Calculations on an O atom (bonded to 3 Zn at 1.87 to 1.91 Å) in melt-quenched amorphous InGaZnO4 (quench rate 270 K/ps) (undefected host, quenched structure no. 5) with HSE06 on r2SCAN geometries (remark: such values missed their lab check; a learned potential made the glass) yield a C_Q (e²qQ/h) of ¹⁷O of 5.07 MHz.